First-principles data

FePt6Ag in P4/mmm was studied in r2SCAN, where its log moment slope with log volume equals 0.74 and its hydrostatic bulk modulus equals 232 GPa. Within r2SCAN, W3Mn3B4 in Amm2 is found to have a log moment slope with log volume of 1.98 and a hydrostatic bulk modulus of 271 GPa. GdAu2Si2 in I4/mmm was studied in r2SCAN, where its log moment slope with log volume equals 0.00 and its hydrostatic bulk modulus equals 122 GPa. Within r2SCAN, Y2ScAs2 (yttrium scandium arsenide) in #127 is found to have a log moment slope with log volume of 1.85 and a hydrostatic bulk modulus of 83.0 GPa.